First-principles data

We ran DFT-r2SCAN on Sr2PtAmO6 [P21/c] and found that its Pt 5d orbital occupancy per atom is 7.6, its occupied Pt 5d band centre relative to the VBM is -4.04 eV, its Am 6d orbital occupancy per atom is 1.5, its occupied Am 6d band centre relative to the VBM is -3.89 eV, its Am 5f orbital occupancy per atom is 5.9 and its occupied Am 5f band centre relative to the VBM is -1.45 eV.
We ran r2SCAN+rVV10 on Cs2KScSb2 [Ibam] and found that its Cs 5p orbital occupancy per atom is 6.0, its occupied Cs 5p band centre relative to the VBM is -9.64 eV, its K 3p orbital occupancy per atom is 6.0, its occupied K 3p band centre relative to the VBM is -14.65 eV, its Sc 3d orbital occupancy per atom is 1.6 and its occupied Sc 3d band centre relative to the VBM is -1.00 eV.
When FeIr3 [Pm-3m] is calculated with DFT-r2SCAN, the Fe 3d orbital occupancy per atom is 6.5, the occupied Fe 3d band center relative to the Fermi level is -3.63 eV, the Ir 5d orbital occupancy per atom is 7.9 and the occupied Ir 5d band center relative to the Fermi level is -3.54 eV.
We ran r2SCAN+rVV10 on KTlIn2Te4 [I422] and found that its K 3p orbital occupancy per atom is 6.0, its occupied K 3p band centre relative to the VBM is -13.63 eV, its Tl 6s orbital occupancy per atom is 1.9, its occupied Tl 6s band centre relative to the VBM is -4.58 eV, its Tl 6p orbital occupancy per atom is 1.1 and its In 5s orbital occupancy per atom is 1.1.
We ran r2SCAN+rVV10 on Mg2In5Bi5 [C2/m] and found that its In 5s orbital occupancy per atom is 1.4, its occupied In 5s band center relative to the Fermi level is -4.87 eV, its In 5p orbital occupancy per atom is 1.7, its Bi 6s orbital occupancy per atom is 1.7, its occupied Bi 6s band center relative to the Fermi level is -10.93 eV and its Bi 6p orbital occupancy per atom is 3.5.
When Ba2GaSb2 [Ibam] is calculated with r2SCAN+rVV10, the Ba 5p orbital occupancy per atom is 6.0, the occupied Ba 5p band center relative to the Fermi level is -14.28 eV, the Ga 4s orbital occupancy per atom is 1.5, the occupied Ga 4s band center relative to the Fermi level is -6.20 eV, the Ga 4p orbital occupancy per atom is 2.0 and the Sb 5s orbital occupancy per atom is 1.7.
We ran DFT-r2SCAN on CsRbAl2F8 [R-3] and found that its F 2p orbital occupancy per atom is 5.7 and its occupied F 2p band centre relative to the VBM is -1.07 eV.
We ran DFT-r2SCAN on Zr3RhAu2Al3 [P-62m] and found that its Zr 4d orbital occupancy per atom is 3.0, its occupied Zr 4d band center relative to the Fermi level is -2.11 eV, its Rh 4d orbital occupancy per atom is 8.4, its occupied Rh 4d band center relative to the Fermi level is -3.06 eV, its Au 5d orbital occupancy per atom is 9.4 and its occupied Au 5d band center relative to the Fermi level is -5.63 eV.